| Crystal | Space group | System | Method | Average DOS within approximately ±0.2 eV of the Fermi level [states/eV per atom] |
|---|---|---|---|---|
| Cu3O | P-31m, No. 162 | at 12 GPa | r²SCAN+D4 | 0.196 |